Simulation summary

IrO3 (iridium oxide) [R-3c], (11-20) face, 7.2 Å thick film
functional: HSE06 hybrid DFT
electronic density of states near the Fermi level (within about 0.2 eV): 0.368 states/eV per atom

Ta2VFe intermetallic [Fm-3m], (110) face, 10.8 Å thick film
functional: GGA-PBEsol
electronic density of states near the Fermi level (within about 0.2 eV): 1.215 states/eV per atom

NiAuSn2 intermetallic [Pmmn], (010) face, 9.0 Å thick film
functional: HSE03
electronic density of states near the Fermi level (within about 0.2 eV): 0.398 states/eV per atom

Zr2TiN (zirconium titanium nitride) [P63/mmc], (11-20) face, 4.8 Å thick film
functional: r2SCAN meta-GGA
electronic density of states near the Fermi level (within about 0.2 eV): 1.193 states/eV per atom